DFT results

We ran HSE06 on ordered InP0.2As0.4Sb0.4 (C2/m, #12) and found that its volume is 24.5 Å³ per atom.

When In2GaSb2As (P3m1, #156) is calculated with r2SCAN, the volume is 30.8 Å³ per atom.

When LiBa2AgP2 (P-6m2, #187) is calculated with PET-MAD-S 1.6 (machine-learned potential), the volume is 25.8 Å³ per atom.

We ran PET-MAD-S 1.6 (machine-learned potential) on SbSO (I4/mmm, #139) (uniaxial strain ε = -2% along [110]) and found that its volume is 17.3 Å³ per atom.